Calculated properties

Formula & Case & Theory & Remark & Electron-impact ionization rate coefficient (Maxwellian electrons, kT = 2 eV) [m³/s] & Electron-impact ionization rate coefficient (Maxwellian electrons, kT = 3 eV) [m³/s] & Electron-impact ionization rate coefficient (Maxwellian electrons, kT = 5 eV) [m³/s] & Electron-impact ionization rate coefficient (Maxwellian electrons, kT = 10 eV) [m³/s] \\
\hline
gaseous Ge(NH2)2 & name: diamidogermanium & binary-encounter-Bethe (BEB) theory on G0W0 levels//ωB97X-D3(BJ) & not checked against measurements & 4.5e-16 & 3.1e-15 & 1.7e-14 & 7.6e-14 \\
gaseous Mo(NtBu)H2 & name: (tert-butylimido)dihydridomolybdenum & binary-encounter-Bethe (BEB) theory on G0W0 levels//ωB97X-D3(BJ) & not checked against measurements & 7.2e-16 & 5.2e-15 & 3.1e-14 & 1.5e-13 \\